DFT results

Crystal; System; Functional; Remark; Reaction energy (each species adsorbed separately) [eV]
N2O* → N2* + O* on Ru(0001) already carrying 7.9 × 10¹⁴ CO/cm²; periodic surface cell of 1.02 square nanometres; r2SCAN+rVV10//rev-vdW-DF2; not checked against measurements; -2.75